P4SO6 (space group P21/c) (at 2 GPa) was studied in r2SCAN+rVV10, where its average volume per atom equals 14 Å³/atom.

Ta7Cr (space group I4/mmm) (on the lattice of V7Cr) was studied in DFT (PBEsol), where its calculated band gap equals 0.0 eV.

Co5CuAl4 (space group P4/mmm) (at 10 GPa) was studied in DFT (r2SCAN), where its cell length a equals 2.790 angstrom, its cell parameter along the c axis equals 13.80 angstrom, its ρ equals 7.208 g cm⁻³, its mean nearest-neighbour distance equals 2.400 angstrom, its min. Al–1NN distance equals 2.391 angstrom and its longest Al bond length in the first coordination shell equals 2.794 angstrom.

monoclinic ordered Sc<sub>2</sub>Ni<sub>3</sub>Sn<sub>0.5</sub>Ge<sub>1.5</sub> (space group Pm) (at 3 GPa) was studied in DFT (PBEsol), where its calculated band gap equals 0.0 eV.

Within HSE06+D3, monoclinic C<sub>5</sub>H<sub>8</sub>Te<sub>3</sub> (space group C2/c) (at 6 GPa) is found to have a calculated band gap of 0.6 eV.

monoclinic Ni<sub>3</sub>Pt<sub>2</sub>Co<sub>2</sub> (space group C2/m) (under uniaxial strain of +1.6% in the [010] direction) was studied in HSE03, where its calculated band gap equals 0.0 eV.

Within EAM (force field), FeCo3Pd (space group P-1) (P-1 order with 62% unlike pairs) is found to have an average volume per atom of 12 Å³/atom.

Experimentally, ZnTe (cubic, F-43m) has a density of 5.72 g/cm³ (298 K). Within DFT (PBEsol), hexagonal ZnTe (space group P6<sub>3</sub>/mmc) (input structure: Cmcm, No. 63) is found to have a ρ of 5.752 g cm⁻³, a mean nearest-neighbour distance of 2.581 angstrom, a cell length a of 4.471 angstrom, a cell parameter along the c axis of 6.437 angstrom and a smallest separation between any zinc atom and another atom of 2.581 angstrom.

Within HSE06+D3, CS14 (space group R-3m) (at 8 GPa) is found to have a calculated min. direct gap of 3.098 eV.

Within BEEF-vdW, InGaS3 (space group R3m) is found to have an electron band mass of 0.32 m0.

LiNbO3-type ZnTiO3 (space group R3c) was studied in PBEsol+DMFT, where its maximum PM-phase persistent d-shell moment equals 0.000 μB and its largest instantaneous d-shell magnetic moment equals 1.169 μB.

monoclinic C<sub>6</sub>H<sub>6</sub>INO (space group P2<sub>1</sub>) (at 1.5 GPa) was studied in DFT-LDA (remark: doubtful: the cell may not be fully relaxed), where its calculated min. direct gap equals 3.346 eV.